Computed values

r²SCAN+rVV10 run on CsTi₁₅AlSn₄Bi₄ (P-6m2, no. 187) finished: volume = 22.2 Å³/atom
r2SCAN run on Cs₄BaCaH₈ (Cmmm, no. 65) finished: volume = 26.3 Å³/atom
r2SCAN run on RbF·H₂O (C2/m, no. 12) finished: volume = 14.5 Å³/atom
r2SCAN run on ScMn₆Sn₇ (Cm, no. 8) finished: volume = 20.1 Å³/atom
r²SCAN+rVV10 run on InTeS (P2₁/c, no. 14) finished: volume = 27.6 Å³/atom
optB86b-vdW run on TaTeS (R-3m, no. 166), without spin polarization finished: volume = 22.9 Å³/atom
r²SCAN+U run on Li₂MnHfO₄ (P4₁22, no. 91) finished: volume = 10.3 Å³/atom
r²SCAN+rVV10 run on kesterite Ag₂CdSnSe₄ finished: volume = 27.6 Å³/atom
r²SCAN+rVV10 run on CsIr₄GaAl₂Ge (P4/nmm, no. 129) finished: volume = 17.9 Å³/atom
r2SCAN run on LuAg₃O₆ (P3₁21, no. 152) finished: volume = 13.2 Å³/atom
r2SCAN run on ThHf2N4 (Cmcm) finished: volume = 13.3 Å³/atom
HSE06+D3 run on Cs2MgGeS4 (P42/nnm) finished: volume = 26.0 Å³/atom
r²SCAN+rVV10 run on CsTbTeI₂ (Pnma, no. 62) finished: volume = 41.5 Å³/atom
r2SCAN run on La₆VO₁₂ (R-3, no. 148) finished: volume = 15.7 Å³/atom
r²SCAN+rVV10 run on YBiAsI₃ (P3, no. 143) finished: volume = 41.3 Å³/atom
r2SCAN run on CoNi (R-3m) finished: volume = 10.6 Å³/atom
PBEsol run on KSc₂₁B₂₄Sb₆N₆ (P-62m, no. 189) finished: volume = 13.4 Å³/atom
r2SCAN run on PbMg₁₅Te₁₆ (P-4m2, no. 115) finished: volume = 34.6 Å³/atom
r2SCAN run on MgZr₃N₄ (I4/mmm, no. 139) finished: volume = 11.7 Å³/atom
r2SCAN run on Fe₂Co₃Al (P4/nmm, no. 129) finished: volume = 11.4 Å³/atom
r2SCAN run on Fe₂Ag₃B (P2₁/m, no. 11) finished: volume = 13.4 Å³/atom
r2SCAN run on Ca15Rh(O2)16 (I4/mmm) finished: volume = 12.0 Å³/atom
r2SCAN run on KZr₁₀O₂N₉ (R-3m, no. 166) finished: volume = 12.4 Å³/atom
r2SCAN run on TiRuTe (F-43m) finished: volume = 18.9 Å³/atom